## ordered Hf0.5Zr0.25Ti0.25S2 (P-42m), under 10 GPa
LDA (VWN) results
calculated band gap: 0.4 eV

## In2Al2AsSb3 (Pmm2)
PBE results
remark: doubtful: the gap is so narrow that the bands may be crossed or inverted
calculated band gap: 0.1 eV

## BiPSeTe2, sheet
HSE03 results
calculated band gap: 0.9 eV

## CuInNiPd (F-43m)
r2SCAN+rVV10 results
calculated band gap: 0.0 eV